DFT results

Formula; Symmetry; System; Method; Remark; Result
orthorhombic disilicon dinitride oxide; Cmc21, orthorhombic; Ti_Si, ground-state configuration in each charge state; DFT (r2SCAN); "the supercell may bias an open shell's anisotropy; not checked against measurements"; "lowest principal value of the elastic dipole tensor for q = -1, EF = E_VBM (positive = expansive) 6.4 eV; intermediate principal double-force moment of the defect (elastic dipole, positive = expansive), charge -1, Fermi level at the top of the valence band 13.0 eV; largest principal elastic dipole component, q = -1, Fermi level referenced to and set at the VBM (positive sign for lattice dilation) 16.6 eV"
BN; No. 216; Zn dopant on a B site, minimum-energy configuration at every charge state; hybrid DFT (HSE06); not checked against measurements; "lowest principal value of the elastic dipole tensor for q = +1, EF = E_VBM (positive = expansive) 21.2 eV; intermediate principal double-force moment of the defect (elastic dipole, positive = expansive), charge +1, Fermi level at the top of the valence band 21.2 eV; largest principal elastic dipole component, q = +1, Fermi level referenced to and set at the VBM (positive sign for lattice dilation) 29.6 eV"
m-zirconium(IV) oxide; -; V_Zr, ground-state configuration in each charge state; hybrid DFT (HSE06); not checked against measurements; "lowest principal value of the elastic dipole tensor for q = -4, EF = E_VBM (positive = expansive) -1.0 eV; intermediate principal double-force moment of the defect (elastic dipole, positive = expansive), charge -4, Fermi level at the top of the valence band 10.0 eV; largest principal elastic dipole component, q = -4, Fermi level referenced to and set at the VBM (positive sign for lattice dilation) 21.6 eV"
α-aluminum(III) oxide; R-3c, rhombohedral; V_O–V_Al center, ground-state configuration in each charge state; HSEsol; "the supercell may bias an open shell's anisotropy; not checked against measurements"; "minimum principal component of the elastic dipole tensor for q = 0 (positive = expansive) 1.5 eV; second-largest principal component of the elastic dipole tensor for charge state 0 (positive if the defect expands the lattice) 6.0 eV; highest principal component of the elastic dipole tensor, P_max (charge state 0, positive for expansion of the host) 10.7 eV"
cubic diindium trioxide; -; H_i–V_In center, ground-state configuration in each charge state; hybrid DFT (HSE06); not checked against measurements; "lowest principal value of the elastic dipole tensor for q = -2, EF = E_VBM (positive = expansive) 0.1 eV; intermediate principal double-force moment of the defect (elastic dipole, positive = expansive), charge -2, Fermi level at the top of the valence band 5.0 eV; largest principal elastic dipole component, q = -2, Fermi level referenced to and set at the VBM (positive sign for lattice dilation) 5.9 eV"
monoclinic hafnium(IV) oxide; -; Sn_Hf–F_O center, ground-state configuration in each charge state; DD-r2SCAN; not checked against measurements; "lowest principal value of the elastic dipole tensor for q = -1, EF = E_VBM (positive = expansive) 13.7 eV; intermediate principal double-force moment of the defect (elastic dipole, positive = expansive), charge -1, Fermi level at the top of the valence band 18.5 eV; largest principal elastic dipole component, q = -1, Fermi level referenced to and set at the VBM (positive sign for lattice dilation) 23.7 eV"
alpha-quartz SiO2; P3221; interstitial F next to interstitial H, in its lowest form at each charge; DFT (r2SCAN); not checked against measurements; "minimum principal component of the elastic dipole tensor for q = 0 (positive = expansive) 2.9 eV; second-largest principal component of the elastic dipole tensor for charge state 0 (positive if the defect expands the lattice) 7.9 eV; highest principal component of the elastic dipole tensor, P_max (charge state 0, positive for expansion of the host) 10.8 eV"
elemental silicon; -; Cl_i–As_Si center, ground-state configuration in each charge state; hybrid DFT (HSE06); -; "minimum principal component of the elastic dipole tensor for q = 0 (positive = expansive) 3.9 eV; second-largest principal component of the elastic dipole tensor for charge state 0 (positive if the defect expands the lattice) 5.6 eV; highest principal component of the elastic dipole tensor, P_max (charge state 0, positive for expansion of the host) 29.0 eV"
germanium; -; O_i–C_Ge center, ground-state configuration in each charge state; hybrid DFT (HSE06); -; "minimum principal component of the elastic dipole tensor for q = 0 (positive = expansive) -10.8 eV; second-largest principal component of the elastic dipole tensor for charge state 0 (positive if the defect expands the lattice) -10.2 eV; highest principal component of the elastic dipole tensor, P_max (charge state 0, positive for expansion of the host) 0.5 eV"
indium monophosphide; -; H_i, ground-state configuration in each charge state; DFT (r2SCAN); -; "lowest principal value of the elastic dipole tensor for q = -1, EF = E_VBM (positive = expansive) -0.8 eV; intermediate principal double-force moment of the defect (elastic dipole, positive = expansive), charge -1, Fermi level at the top of the valence band 1.0 eV; largest principal elastic dipole component, q = -1, Fermi level referenced to and set at the VBM (positive sign for lattice dilation) 1.0 eV"
zinc-blende SiGe; F-43m; Mn on Si's site, an ordered alloy, in its lowest form at each charge; DFT (r2SCAN); not checked against measurements; "lowest principal value of the elastic dipole tensor for q = -1, EF = E_VBM (positive = expansive) -1.8 eV; intermediate principal double-force moment of the defect (elastic dipole, positive = expansive), charge -1, Fermi level at the top of the valence band 4.8 eV; largest principal elastic dipole component, q = -1, Fermi level referenced to and set at the VBM (positive sign for lattice dilation) 4.8 eV"
4H-carborundum; P63mc, hexagonal; Au_i, at the energy minimum of the migration path; hybrid DFT (HSE06); "a rival form or path lies close; not checked against measurements"; "lowest principal value of the elastic dipole tensor for q = +1, EF = E_VBM (positive = expansive) 21.1 eV; intermediate principal double-force moment of the defect (elastic dipole, positive = expansive), charge +1, Fermi level at the top of the valence band 28.7 eV; largest principal elastic dipole component, q = +1, Fermi level referenced to and set at the VBM (positive sign for lattice dilation) 40.9 eV"
β-Ga2O3; C2/m; C on O's site next to Mg on Ga's site, in its lowest form at each charge; hybrid DFT (HSE06); "the supercell may bias an open shell's anisotropy; not checked against measurements"; "minimum principal component of the elastic dipole tensor for q = 0 (positive = expansive) -0.4 eV; second-largest principal component of the elastic dipole tensor for charge state 0 (positive if the defect expands the lattice) 10.4 eV; highest principal component of the elastic dipole tensor, P_max (charge state 0, positive for expansion of the host) 13.4 eV"
beta-trisilicon tetranitride; -; Ge_Si, ground-state configuration in each charge state; DFT (r2SCAN); not checked against measurements; "lowest principal value of the elastic dipole tensor for q = -2, EF = E_VBM (positive = expansive) 4.4 eV; intermediate principal double-force moment of the defect (elastic dipole, positive = expansive), charge -2, Fermi level at the top of the valence band 5.5 eV; largest principal elastic dipole component, q = -2, Fermi level referenced to and set at the VBM (positive sign for lattice dilation) 21.4 eV"
anatase titanium(IV) oxide; I41/amd, tetragonal; Cl_i, at the energy minimum of the migration path; DFT (PBEsol); "a rival form or path lies close; not checked against measurements"; "lowest principal value of the elastic dipole tensor for q = -1, EF = E_VBM (positive = expansive) 8.6 eV; intermediate principal double-force moment of the defect (elastic dipole, positive = expansive), charge -1, Fermi level at the top of the valence band 18.1 eV; largest principal elastic dipole component, q = -1, Fermi level referenced to and set at the VBM (positive sign for lattice dilation) 20.7 eV"
monoclinic hafnium zirconate; Pc, monoclinic; O_i–W_Hf center, chemically ordered alloy, most stable configuration at every charge state; DD-r2SCAN; not checked against measurements; "lowest principal value of the elastic dipole tensor for q = +2, EF = E_VBM (positive = expansive) -9.9 eV; intermediate principal double-force moment of the defect (elastic dipole, positive = expansive), charge +2, Fermi level at the top of the valence band 6.8 eV; largest principal elastic dipole component, q = +2, Fermi level referenced to and set at the VBM (positive sign for lattice dilation) 8.7 eV"
titanium(III) nitride; -; V_Ti–Zn_Ti center, at the energy minimum of the migration path; DFT (PBEsol); "a rival form or path lies close; not checked against measurements"; "P_min, lowest principal value of the elastic dipole tensor Pij (P > 0 for expansion) -6.2 eV; intermediate eigenvalue of the elastic dipole tensor (positive for lattice expansion) -3.1 eV; P1 (elastic dipole principal values ordered P1 ≥ P2 ≥ P3, positive for dilatation of the crystal) -3.1 eV"
monoclinic indium gallium zinc oxide; P2/m, monoclinic; V_In, cation-ordered supercell, global-minimum configuration found per charge state; hybrid DFT (HSE06); "a doubtful state; the supercell may bias an open shell's anisotropy; not checked against measurements"; "minimum principal component of the elastic dipole tensor for q = 0 (positive = expansive) 1.7 eV; second-largest principal component of the elastic dipole tensor for charge state 0 (positive if the defect expands the lattice) 4.7 eV; highest principal component of the elastic dipole tensor, P_max (charge state 0, positive for expansion of the host) 14.6 eV"
cubic Sc2O3; Ia-3; interstitial B, in the lowest form on its migration path; DFT (r2SCAN); "a rival form or path lies close; not checked against measurements"; "lowest principal value of the elastic dipole tensor for q = +3, EF = E_VBM (positive = expansive) 9.9 eV; intermediate principal double-force moment of the defect (elastic dipole, positive = expansive), charge +3, Fermi level at the top of the valence band 13.7 eV; largest principal elastic dipole component, q = +3, Fermi level referenced to and set at the VBM (positive sign for lattice dilation) 16.4 eV"
rutile tin(IV) oxide; -; V_Sn–F_O center, ground-state configuration in each charge state; DFT (r2SCAN); not checked against measurements; "lowest principal value of the elastic dipole tensor for q = -3, EF = E_VBM (positive = expansive) 6.5 eV; intermediate principal double-force moment of the defect (elastic dipole, positive = expansive), charge -3, Fermi level at the top of the valence band 10.1 eV; largest principal elastic dipole component, q = -3, Fermi level referenced to and set at the VBM (positive sign for lattice dilation) 13.3 eV"
MgO; Fm-3m; B on Mg's site next to a vacancy of O, in its lowest form at each charge; DFT (r2SCAN); not checked against measurements; "lowest principal value of the elastic dipole tensor for q = +1, EF = E_VBM (positive = expansive) 0.3 eV; intermediate principal double-force moment of the defect (elastic dipole, positive = expansive), charge +1, Fermi level at the top of the valence band 2.0 eV; largest principal elastic dipole component, q = +1, Fermi level referenced to and set at the VBM (positive sign for lattice dilation) 8.3 eV"
hexagonal lanthanum sesquioxide; P-3m1, trigonal; Mn_La, ground-state configuration in each charge state; DFT (r2SCAN); "the supercell may bias an open shell's anisotropy; not checked against measurements"; "minimum principal component of the elastic dipole tensor for q = 0 (positive = expansive) -7.7 eV; second-largest principal component of the elastic dipole tensor for charge state 0 (positive if the defect expands the lattice) -2.1 eV; highest principal component of the elastic dipole tensor, P_max (charge state 0, positive for expansion of the host) 0.1 eV"
θ-copper dialuminide; -; Mn_Al; DFT (r2SCAN); not checked against measurements; "P_min, lowest principal value of the elastic dipole tensor Pij (P > 0 for expansion) -2.0 eV; intermediate eigenvalue of the elastic dipole tensor (positive for lattice expansion) -1.3 eV; P1 (elastic dipole principal values ordered P1 ≥ P2 ≥ P3, positive for dilatation of the crystal) 0.9 eV"
cubic yttrium sesquioxide; -; Ge_i, at the energy minimum of the migration path; DFT (PBEsol); not checked against measurements; "lowest principal value of the elastic dipole tensor for q = +4, EF = E_VBM (positive = expansive) 19.0 eV; intermediate principal double-force moment of the defect (elastic dipole, positive = expansive), charge +4, Fermi level at the top of the valence band 20.7 eV; largest principal elastic dipole component, q = +4, Fermi level referenced to and set at the VBM (positive sign for lattice dilation) 23.3 eV"